Simulation summary

InGa3Sb2As2 (space group R3m) by PBEsol+D3(BJ) → density of states within about 0.2 eV of the Fermi level 0.035 states/eV per atom
CaCu2Ag2 (space group I4/mmm) by WC → density of states within about 0.2 eV of the Fermi level 0.384 states/eV per atom
ZrReS4 (space group Cm) by r2SCAN+D3(BJ) → density of states within about 0.2 eV of the Fermi level 0.248 states/eV per atom
MoGe2C3 (space group P3m1) by MS2 → density of states within about 0.2 eV of the Fermi level 0.209 states/eV per atom
Cu2Au (space group Cmcm) by r2SCAN → density of states within about 0.2 eV of the Fermi level 0.305 states/eV per atom, Drude plasma energy (mean over directions) 8.002 eV, resistivity times mean free path, ρλ (mean over directions) 8.303 10⁻¹⁶ Ω m²
Ta3Mo (space group Immm) by OFR2 → density of states within about 0.2 eV of the Fermi level 0.933 states/eV per atom, mean Fermi velocity 4.712 10⁵ m/s
Hf2IrAg (space group P4/mmm) by LDA+SOC → density of states within about 0.2 eV of the Fermi level 0.798 states/eV per atom, mean Fermi velocity 3.757 10⁵ m/s
La2Ni2Sn (space group Immm) by HISS+SOC → density of states within about 0.2 eV of the Fermi level 0.234 states/eV per atom
ZnLaScCd (space group F-43m) by TASK → density of states within about 0.2 eV of the Fermi level 0.883 states/eV per atom, mean Fermi velocity 3.572 10⁵ m/s
nickel trialuminide (space group C2/m), uniaxial ε_[100] = +2%, ε_⊥ = 0 by r2SCAN+rVV10 → density of states within about 0.2 eV of the Fermi level 0.455 states/eV per atom, mean Fermi velocity 6.859 10⁵ m/s
dititanium nitride (space group P-3m1) by WC → density of states within about 0.2 eV of the Fermi level 1.076 states/eV per atom, mean Fermi velocity 2.109 10⁵ m/s
NbIr (space group P4/mmm), -1.6% equibiaxial strain in (110) by N12 → density of states within about 0.2 eV of the Fermi level 0.796 states/eV per atom, mean Fermi velocity 6.119 10⁵ m/s, energy relative to the unstrained cell 8.471 meV/atom, mean in-plane stress, positive in tension -5.109 GPa
TaTi3Si4 (space group Pmm2) by rSCAN → density of states within about 0.2 eV of the Fermi level 0.425 states/eV per atom
NiCuSn4 (space group P4/mmm) by HSE06 → density of states within about 0.2 eV of the Fermi level 0.339 states/eV per atom
AgCoZnGa (space group F-43m) by PBEsol → density of states within about 0.2 eV of the Fermi level 0.618 states/eV per atom, mean Fermi velocity 4.941 10⁵ m/s, spin polarisation near the Fermi level -23.23 %, shear modulus (Hill average) 24.41 GPa, Young's modulus (Hill average) 69.31 GPa, elastic constant C11 148.2 GPa
YAu3B2 (space group P6/mmm) by AM05 → density of states within about 0.2 eV of the Fermi level 0.542 states/eV per atom